| Crystal | Case | Functional | Remark | Result |
|---|---|---|---|---|
| H diffusion along the Σ3(111)[11̄0] symmetric tilt GB in bcc W | - | PBEsol | the same calculation in r2SCAN missed its lab check | E_m of interstitial H along [11̄0] 0.81 eV; E_m of interstitial H along [112̄] 0.81 eV |
| H diffusion along the coincidence interface of Ru(0001) with TiN(001) | matched at 16:11 surface cells, rotated by 4.3°, TiN strained by 3.1% and -0.2% | r²SCAN | this method missed its lab check; an idealized interface | E_m of interstitial H along [21̄1̄0] 0.45 eV; E_m of interstitial H along [011̄0] 0.45 eV |
| interphase-boundary diffusion of H along coincidence-matched Mo(110)/β-Si₃N₄(0001) | matched at 15:2 surface cells, rotated by 19.5°, Si3N4 strained by 3.6% and 1.5% | PBEsol | the same calculation in r2SCAN missed its lab check; an idealized interface | E_m of interstitial H along [1̄11] 1.11 eV; E_m of interstitial H along [11̄2] 0.83 eV |